Calculated properties

HfFeNi4 (F-43m) was studied in DFT (r2SCAN), where its magnetisation μ0M equals 0.65 T and its P(EF) equals -17 %.
triclinic AgCoPO4 (P-1, triclinic) was studied in r²SCAN+U, where its total magnetic moment per atom equals 0.00 μ_B/atom.
Within DFT (r2SCAN), monoclinic KAcCu2H6 (C2/c, monoclinic) is found to have a distance to the convex hull of 33 meV per atom, a cohesive energy per atom of 2.93 eV per atom, a crystallographic density Dx of 4.51 g/cc and a ΔHf (incl. SOC) of -0.316 eV per atom.
Within DFT (r2SCAN), K2AuH3 (C2/c) is found to have an electron effective mass of 0.45 m_0.
Ti2Mn3Si (P63/mmc) was studied in DFT (r2SCAN), where its L* equals 79, its a* (CIELAB colour) equals 1, its CIELAB b* equals 1 and its CIELAB chroma C* equals 2.
cubic ScMgAuGa (F-43m, cubic) was studied in DFT (r2SCAN), where its shear modulus equals 35.1 GPa, its modulus of elasticity in tension equals 93.1 GPa, its lateral contraction ratio ν equals 0.33, its crystallographic density Dx equals 7.65 g/cc, its bulk modulus under hydrostatic loading equals 90.0 GPa and its universal anisotropy index A^U equals 2.5.
orthorhombic TiV2C2 (Immm, orthorhombic) was studied in DFT (r2SCAN), where its titanium 3d occupation number per atom equals 2.8, its DOS-weighted average of E − EF over occupied Ti 3d states equals -2.52 eV, its vanadium 3d occupation number per atom equals 3.8, its DOS-weighted average of E − EF over occupied V 3d states equals -2.68 eV, its carbon 2p occupation number per atom equals 3.3 and its DOS-weighted average of E − EF over occupied C 2p states equals -4.13 eV.
monoclinic CaCrSi2O6 (C2/c, monoclinic) was studied in r²SCAN+U, where its calculated smallest direct band-gap energy Eg,dir equals 1.63 eV.
tetragonal ordered MgIn0.5Al0.5 (I4/mmm, tetragonal) was studied in DFT (r2SCAN), where its DOS at EF equals 0.36 per eV per atom.
hexagonal Y(OH)3 was studied in DFT (r2SCAN), where its first-order pressure coefficient of the electronic gap equals 29.0 meV/GPa, its calculated change in band gap per unit volumetric strain equals -2.31 eV, its calculated V(∂Eg^dir/∂V) equals -2.31 eV and its bulk modulus under hydrostatic loading equals 79.7 GPa.
orthorhombic Zr3Rh4In (Pmma, orthorhombic) was studied in DFT (r2SCAN), where its volume-specific absorption cross-section σ_abs/V of a small sphere in H₂O (400–700 nm) equals 11 μm²/μm³ and its volume-specific absorption cross-section σ_abs/V of a small sphere in H₂O (700–1350 nm) equals 6.9 μm²/μm³.
tetragonal Ba2Au3InGe4 (P-4m2, tetragonal) was studied in DFT (r2SCAN), where its volume-specific absorption cross-section σ_abs/V of a small sphere in H₂O (400–700 nm) equals 16 μm²/μm³ and its volume-specific absorption cross-section σ_abs/V of a small sphere in H₂O (700–1350 nm) equals 7.2 μm²/μm³.